Crystal, Symmetry, System, Theory, Remark, Median optical excitation energy [eV]
tetragonal HfO4Zr, "I4_1/a, tetragonal", -, hybrid DFT (HSE06), doubtful: a label or description may not fit the structure that was computed, 10.31
monoclinic Ge4SSeTe2, "Pm, monoclinic", 1/1 superlattice, hybrid DFT (HSE06), -, 3.032
orthorhombic KO, "Cmce, orthorhombic", -, PBE0, -, 12.84
orthorhombic AuLaO3, "Ama2, orthorhombic", -, rSCAN, -, 6.471